First-principles data

1. Li3MoO4(OH) (space group P-1), (1-11) surface: r2SCAN meta-GGA γ_surf 0.48 J m-2
2. NiFe3 (space group P6_3/mmc, #194): r2SCAN meta-GGA density 7.97 g/cm³, energy above the convex hull of competing phases 119 meV atom⁻¹, cohesive energy (E_coh) 4.61 eV per atom, density of states at the Fermi energy 0.79 per eV per atom
3. AlFeMn2Ti2 (space group Cmcm, #63), double counting: fixed, bands: pbesol, kelvin: 600: PBEsol+DMFT at 600 K with a fixed double counting, paramagnetic Eg (DMFT, paramagnetic) 0.0 eV, effective mass enhancement from dynamical mean-field theory 2.47, γ per formula unit (DMFT) 57.3 mJ/(mol K²), largest screened local moment along one axis from paramagnetic DMFT 1.38 μB, largest DMFT instantaneous local moment m_inst along the spin quantisation axis 2.46 μB
4. Al2NbC3 (space group R-3m, #166): r2SCAN+rVV10 density 4.50 g/cm³, energy above the convex hull of competing phases 79 meV atom⁻¹, cohesive energy (E_coh) 6.51 eV per atom, density of states at the Fermi energy 0.13 per eV per atom
5. PtMgLa2Se5 (space group P2_1, #4): r2SCAN+rVV10 average volume per atom 24.6 A^3/atom
6. Fe4SrSb12 (space group Im-3, #204): r2SCAN meta-GGA largest atomic magnetic moment 1.46 μB, magnetic polarization J 0.00 T, modulus of the electron spin polarization P(EF) 0.00 %, energy of the lowest non-ferromagnetic order relative to the ferromagnetic state -45 meV per magnetic atom
7. Nb2Mn2Al (space group C2/m), double counting: fixed, bands: pbesol, kelvin: 600: PBEsol+DMFT at 600 K with a fixed double counting, paramagnetic Eg (DMFT, paramagnetic) 0.0 eV, effective mass enhancement from dynamical mean-field theory 1.78, γ per formula unit (DMFT) 22.2 mJ/(mol K²), largest screened local moment along one axis from paramagnetic DMFT 1.08 μB, largest DMFT instantaneous local moment m_inst along the spin quantisation axis 2.24 μB
8. Pd6Ni2H (space group Fm-3m, #225), (331) face: r2SCAN meta-GGA γ_surf 1.58 J m-2
9. Ba2AgC (space group C2/m): r2SCAN meta-GGA calculated band gap 0.00 eV
10. YMg3AsP2 (space group P3m1): r2SCAN+rVV10 magnetic moment per atom 0.00 μ_B/atom
11. CoTiN2 (space group P3m1): r2SCAN meta-GGA average volume per atom 10.1 A^3/atom
12. Ni2Fe3Si3 (space group P6_3/mcm, #193): r2SCAN meta-GGA density 6.81 g/cm³, energy above the convex hull of competing phases 17 meV atom⁻¹, cohesive energy (E_coh) 5.01 eV per atom, density of states at the Fermi energy 0.33 per eV per atom
13. TiFeO3 (space group Cc, #9): r2SCAN+U formation enthalpy -2.57 eV per atom [measured: TiFeO3 (R-3): formation enthalpy = -1235.5 kJ/mol (298 K)]
14. TmK3Sb2 (space group Ibam, #72), start: r²SCAN: G0W0@r2SCAN (remark: 4f levels left out) smallest vertical quasi-particle gap at the G₀W₀ level with an r²SCAN reference 2.15 eV, direct QP gap minus fundamental QP gap (G_0W_0 from r2SCAN) 0.00 eV
15. MoNb2Te4 (space group P-3, #147): r2SCAN+rVV10 calculated band gap 0.00 eV
16. AgMgAcSb2 (space group P3m1, #156): r2SCAN+rVV10 shear modulus μ 22 GPa, Young modulus 59 GPa
17. Mo2SiO6 (space group P2_1, #4): r2SCAN meta-GGA largest atomic magnetic moment 0.29 μB, magnetic polarization J 0.00 T, modulus of the electron spin polarization P(EF) 15 %
18. MoHfSb (space group I4/mmm, #139): r2SCAN meta-GGA bulk modulus 108 GPa
19. Sn5Co4 (space group P-1, #2): r2SCAN meta-GGA density 6.20 g/cm³, energy above the convex hull of competing phases 74 meV atom⁻¹, cohesive energy (E_coh) 3.84 eV per atom, density of states at the Fermi energy 0.41 per eV per atom
20. Sn2Mn3Li4O9 (space group P6_3cm, #185): HSE06 hybrid DFT calculated direct band gap 2.30 eV, density 4.83 g/cm³, energy above the convex hull of competing phases 40 meV atom⁻¹
21. Ta7P (space group Cmcm), no spin: r2SCAN+rVV10 density 15.66 g/cm³, cohesive energy (E_coh) 8.08 eV per atom, density of states at the Fermi energy 0.747 per eV per atom
22. AlTe (space group R3m, #160): diffusion Monte Carlo on cohesion (with LDA's fixed nodes) DMC cohesive energy 3.45 eV per atom
23. Ga3Sc2N5 (space group Pm, #6): r2SCAN meta-GGA average volume per atom 12.2 A^3/atom
24. AuPdCo2Ge2 (space group Amm2, #38): r2SCAN meta-GGA density 10.96 g/cm³, energy above the convex hull of competing phases 189 meV atom⁻¹, cohesive energy (E_coh) 4.12 eV per atom, density of states at the Fermi energy 0.25 per eV per atom
25. GaTi2TaO8 (space group Pc): r2SCANh formation enthalpy -3.03 eV per atom
26. In2Mg3Te6 (space group C2, #5): r2SCAN+rVV10 average volume per atom 34.6 A^3/atom
27. Ag2SiO3 (space group P2_12_12_1, #19): r2SCAN meta-GGA bulk modulus 98 GPa
28. Ru2TiP3 (space group R-3m, #166): r2SCAN+rVV10 average volume per atom 14.6 A^3/atom
29. AuTh4As3 (space group I4/mmm, #139), (100) face: r2SCAN+rVV10 workfunction 3.38 eV
30. VScCoS4 (space group P3, #143): r2SCAN+rVV10 formation enthalpy -1.32 eV per atom
31. CuLa4O7 (space group C2/m, #12): HSE06 hybrid DFT formation enthalpy -3.05 eV per atom
32. Y3TiO6 (space group Pm): r2SCAN+U (remark: the magnetic order is undecided) largest atomic magnetic moment 0.68 μB, magnetic polarization J 0.03 T, energy of the lowest non-ferromagnetic order relative to the ferromagnetic state -17 meV per magnetic atom